Computed values

Within LDA, antipolar orthorhombic (Pbca) HfO2 with Si on 6.25% of the cation sites (clamped to the polar phase's (111) plane at -1% biaxial strain, in its own lowest orientation, one quasi-random Hf30Si2O64 cell) (remark: not checked against measurements) is found to have a shortest pseudocubic lattice parameter of 4.920 Å, an intermediate pseudocubic lattice constant of 4.976 Å and a largest of the three pseudocubic cell lengths of 5.134 Å.

Within transition-state theory on ωB97M-V//r2SCAN+rVV10, the reaction O-GaMe2* + H2O → O-GaMe(OH)* + CH4 (co-reactant's ligand exchange; following O-H* + GaMe3 → O-GaMe2* + CH4; the grafted Ga is bonded to one O and one OH of the surface) on hydroxylated rutile SnO₂(110) with 4.7 terminal OH and 4.7 bridging OH per nm² (1.29 nm² cell) (remark: r2SCAN+rVV10 missed its lab check on barriers; sensitive to the slab's thickness) is found to have a log10 k (s⁻¹) for barrier crossing from the adsorbed state, 300 °C of 1.7 and a log10 k (s⁻¹) for barrier crossing from the adsorbed state, 400 °C of 3.5.

complex of one oxygen vacancy and 2 hydrogen atoms near the a-SiO₂/a-InGaZnO₄ interface (2.2 Å into the amorphous InGaZnO4 from interface 1) was studied in HSE06 (remark: one site in one model; a lower structure may be missing; the passivant doesn't stay bonded at the defect; includes a wider rearrangement of the stack; an unsure charge correction; not checked against measurements), where its binding energy of 2 H atoms relative to separate interstitials 6.0 Å into amorphous InGaZnO₄ (positive if bound), Fermi level at the amorphous InGaZnO₄ valence-band edge equals 0.37 eV.

rutile TiO₂ with 2 Ti replaced by Al and 1 oxygen vacancy in a supercell of 8 formula units (lowest arrangement found, (110) film clamped to the lattice of RuO2, space group Cm, the ideal rutile cell's axes a ≤ b) was studied in LDA (remark: the same calculation in PBEsol on the r2SCAN+rVV10 structure missed its lab check), where its electronic dielectric constant along a equals 5.74, its relative permittivity at optical frequencies for E ∥ b equals 5.74 and its optical-frequency dielectric constant for E ∥ c equals 6.42.